DFT results

## SrCaZnP2 in Cmc21, holes
r²SCAN+SOC results
remark: The undoped crystal's own electrons and holes change the coefficient by 10 μV/K or more up to 10¹⁸ per cm³ at 600 K and up to 10¹⁹ at 900 K, and the second set's often at heavier doping and lower temperature too. Those values hang on the gap, and on giving electrons and holes the same relaxation time. r2SCAN usually makes a gap too narrow. HSE06 gives these bands a gap of 0.99 eV
peak thermoelectric power factor per relaxation time at 300 K: 4.4 ×10¹⁰ W/(m K² s)
peak thermoelectric power factor per relaxation time at 600 K: 12 ×10¹⁰ W/(m K² s)
peak thermoelectric power factor per relaxation time at 900 K: 21 ×10¹⁰ W/(m K² s)

## K₂HfF₆ in Fm-3m
r2SCAN meta-GGA results
remark: has imaginary modes
ε∞: 1.98
refractive index: 1.41
refractive index anisotropy (Δn): 0.000
R (below Eg): 0.028
αe: 9.01 Å³ per formula unit
highest polar longitudinal optical phonon frequency: 562 1/cm
experiment: K2HfF6 (monoclinic, C2/c): refractive index 1.449 (single crystal, least principal value)

## TlP₅ in Pmc2₁, conduction-band electrons
r²SCAN+SOC results
peak thermoelectric power factor per relaxation time at 300 K: 8.7 ×10¹⁰ W/(m K² s)
peak thermoelectric power factor per relaxation time at 600 K: 19 ×10¹⁰ W/(m K² s)
peak thermoelectric power factor per relaxation time at 900 K: 26 ×10¹⁰ W/(m K² s)

## SrTaO2N in Cc
r2SCAN meta-GGA results
Kurtz–Perry effective second-harmonic generation coefficient dKP: 13.0 pm/V
d_max for E(2ω) ∥ E(ω): 26.6 pm/V
Miller δ: 0.099 pm/V

## La₂MgCrO₆ in C2/m
r²SCAN+U results
atomic volume: 11.8 Å3/atom

## ZrSnTe₄ in Cmc2₁, holes
HSE06+SOC results
thermopower at 300 K for a doping level of 1e+18 cm⁻³: 364 uV/K
thermopower at 300 K for a doping level of 1e+19 cm⁻³: 180 uV/K
thermopower at 300 K for a doping level of 1e+20 cm⁻³: 58 uV/K

## RbGeCl₃ in P2₁/m, conduction-band electrons
r²SCAN+SOC results
thermopower at 900 K for a doping level of 1e+18 cm⁻³: -805 uV/K
thermopower at 900 K for a doping level of 1e+19 cm⁻³: -607 uV/K
thermopower at 900 K for a doping level of 1e+20 cm⁻³: -410 uV/K
thermopower at 900 K for a doping level of 1e+21 cm⁻³: -222 uV/K

## perovskite YGaO₃ in Pnma, conduction-band electrons
HSE06+SOC results
thermopower at 300 K for a doping level of 1e+18 cm⁻³: -389 uV/K
thermopower at 300 K for a doping level of 1e+19 cm⁻³: -200 uV/K
thermopower at 300 K for a doping level of 1e+20 cm⁻³: -62 uV/K